First-principles data

- cubic W₃Mo in Fm3̄m, Ta incorporated on the W sublattice (next to 8 W), 1 in every 24 substituted: r2SCAN+SOC (remark: doubtful) energy of substitution -0.5 eV
- orthorhombic CsRbTlSb in Imm2: TM (remark: doubtful: it includes the strain energy of another functional's geometry) formation energy -0.3 eV/atom
- SiSn in Fmmm, (001) surface, 16.4 Å film, hydrogen-capped: DFT-HSE06 (remark: doubtful: it includes the strain energy of another functional's geometry) surface energy referenced to the bulk and molecular H₂ 0.771 J/m²
- CaBe2Ge2-type SrPd₂Sb₂, (1 0 0)-oriented surface, slab thickness = 6.9 Å: DFT-PBEsol work function φ 4.0 eV
- monoclinic Hf₂Zr₂S₅Te₃ in Pm: rVV10 formation energy -1.3 eV/atom
- NbSi4C5 in P3m1, neutral Li interstitial, 70-atom cell: DFT-HSE06 DOS near EF (about ±0.4 eV) 0.130 states/eV per atom
- monoclinic CaCuAuSiSe₄ in C2: DFT-PBEsol highest Gamma-point phonon wavenumber of the calculated cell 402.1 cm-1
- tetragonal Ti₄MoIr₅ in P4/mmm, (1 1 0)-oriented surface, slab thickness = 8.1 Å: DFT-HSE06 (remark: doubtful: it includes the strain energy of another functional's geometry) surface energy σ 2.6 J/m²
- cubic V₃Ir in Fm3̄m, neutral vacancy on the Ir sublattice, V-rich limit, 32-atom supercell: r2SCAN+SOC defect formation energy 2.9 eV
- tetragonal NbRh₄Al₅ in P4/mmm, Ta incorporated on the Nb sublattice, 1 in every 4 substituted: DFT-r2SCAN unit cell dimension a 2.957 angstrom, lattice constant c 15.88 angstrom, average distance from the dopant site to its 12 nearest neighbors 2.890 angstrom, volume change per atom -0.041 %
- tetragonal MgCuIn₄ in I4/mcm, Ag incorporated on the Cu sublattice, 1 in every 4 substituted: r2SCAN+SOC (remark: doubtful) DOS near EF (about ±0.4 eV) 0.283 states/eV per atom
- monoclinic Sc₂CrC₂ in C2/m, (0 0 1)-oriented surface, slab thickness = 5.5 Å: PBEsol+DMFT largest long-lived d-shell local moment in the paramagnetic state 0.440 μB, largest instantaneous d-shell moment m_inst 1.937 μB, quasiparticle mass renormalization 1.206
- NbNi2 in I4/mmm, (001) surface, 7.8 Å film: r2SCAN+rVV10 (remark: doubtful: it includes the strain energy of another functional's geometry) surface energy σ 2.9 J/m²
- tetragonal Nb₁₄WFe in P4/mmm, neutral vacancy on the Nb sublattice (site 2 of 5), 32-site supercell: vdW-DF3-opt1 DOS near EF (about ±0.4 eV) 1.076 states/eV per atom
- hexagonal Mn₃Sn in P6₃/mmc, (101̄0)-oriented surface, slab thickness = 13.9 Å: DFT-HSE06 (remark: doubtful: it includes the strain energy of another functional's geometry) surface energy σ 1.0 J/m²
- Rh3Cu in C2/m, neutral O interstitial, 32-atom cell: DFT (LDA) DOS near EF (about ±0.4 eV) 1.329 states/eV per atom